triclinic C30H38S12 (P-1, No. 2); r²SCAN+rVV10; average volume of carbon atoms by Bader partitioning: 9.4 Å³; average volume of hydrogen atoms by Bader partitioning: 6.8 Å³; average volume of sulfur atoms by Bader partitioning: 24.7 Å³
monoclinic Rb2KNa3Br6 (C2/m, No. 12); r²SCAN+rVV10; mean Bader charge on rubidium atoms: 0.82 e; mean Bader charge on potassium atoms: 0.83 e; mean Bader charge on sodium atoms: 0.88 e; mean Bader charge on bromine atoms: -0.85 e
monoclinic C12H22ClNO4 (P21, No. 4); r²SCAN+rVV10; K0: 15 GPa
tetragonal LaYBiO2 (I4mm, No. 107); r2SCAN meta-GGA; ε2^inter(3 eV): 2.2; ε2^inter(5 eV): 7.1
orthorhombic SrCa2Pt2 (Cmc21, No. 36); r2SCAN meta-GGA; optical absorption per unit volume of a small spherical particle in water between 400 and 700 nm: 24 μm²/μm³; optical absorption per unit volume of a small spherical particle in water between 700 and 1350 nm: 8.7 μm²/μm³
KBiHgBr6 (P312); r2SCAN meta-GGA; r2SCAN band gap without spin-orbit coupling: 2.75 eV
cubic Ca3ZnN (Pm-3m, No. 221); r2SCAN meta-GGA; formation enthalpy: -0.61 eV per atom
CuHfSnS4 (Imma); HSE06 hybrid DFT; calculated E_gap with SO coupling: 0.00 eV
orthorhombic FrCl3 (Pnma, No. 62); r²SCAN+rVV10; nearest-neighbour spacing d(Cl–Cl): 2.21 Å; Fr–Cl nearest-neighbor distance: 3.46 Å
hexagonal Zn2Sn3O8 (P63mc, No. 186); r2SCAN meta-GGA; mean atomic volume: 12.1 Å³/atom
tetragonal Ta3Mn2Ru (P4/mmm, No. 123); r2SCAN meta-GGA; reflectance at 450 nm: 57 %; reflectance at 550 nm: 57 %; reflectance at 633 nm: 55 %; reflectance at 650 nm: 55 %
InGaAl2O6 (C2/c); r2SCAN meta-GGA; electron effective mass m*: 0.36 mₑ